Calculated properties

| formula | symmetry | system | theory | result |
|---|---|---|---|---|
| MgZnSn3O8 | P63mc | - | HSE | enthalpy of formation -1.78 eV per atom |
| rhombohedral C6MoScTi2W2 | R3m | spin-orbit: if heavy | Eliashberg theory (on r²SCAN's linear response, with PBEsol's spin-orbit correction) | ξ0 (clean limit, r2SCAN + any SOC correction) 48 nm; relative spread of the superconducting gap over the Fermi surface (r2SCAN, with any SOC correction) 92 %; λep⟨(ħω)²⟩ in r²SCAN, including any correction for spin–orbit coupling 1024 meV² |
| trigonal NiSe6Ta2 | P-3m1 | (0001) facet | r²SCAN+rVV10 | surface energy per unit area 0.19 J m-2 |
| orthorhombic CdTe3TlY | Cmcm | - | r²SCAN | ρ_calc 6.45 g cm⁻³; energy relative to competing phases 39 meV per atom; cohesive energy Ec 3.34 eV per atom |